DFT results

1. reaction IrCl(CO)3(g) + 1/2 SiH(CH3)3(g) → Ir(s) + 1/2 SiCl(CH3)3(g) + 3 CO(g) + 1/2 HCl(g): CCSD(T) with measured sublimation enthalpies ΔH(298 K) of reaction 0.77 eV
2. 4H-SiC(0001), with one H on each top Si atom, band of the Si-H stretch of SiH bonded to three C (the lower in wavenumber of 2 such; 2 modes per cell) at the reacting site after the step Si-H* + HfCl4 → Si-HfCl3* + HCl, 1.0 nm² cell: r²SCAN+rVV10 (remark: not checked against measurements; the product may have lower forms) IR band intensity per simulation cell (electric field along the surface normal) 110 km/mol
3. amorphous In-Ga-Zn oxide (In:Ga:Zn = 4:2:3), O atom (bonded to 2 In, 1 Ga and 1 Zn; 2.78 Å from the defect) at interstitial H (charge +1; as a hydroxyl; nearest metals Zn at 2.3 Å, In at 2.4 Å, Ga at 2.5 Å, Zn at 2.7 Å and In at 3.0 Å): DFT (r2SCAN) (remark: such values missed their lab check; a learned potential made the glass; includes a lasting rearrangement of the glass) oxygen-17 quadrupolar coupling C_Q -2.42 MHz, electric field gradient asymmetry parameter 0.80
4. solid Ga(C7H13N2)(Me)2 (C7H13N2 has SMILES CN=C(C)C=C(C)[N-]C), molecular crystal, space group Pmmn, 2 formula units per primitive cell, hypothetical packing copied from the Al analogue: rev-vdW-DF2 crystal density 1.377 g/cm^3, shortest lattice parameter 7.384 Å, second largest of the lattice parameters a, b and c 7.984 Å, longest cell axis length 9.201 Å, lowest optical phonon frequency at Γ 10 1/cm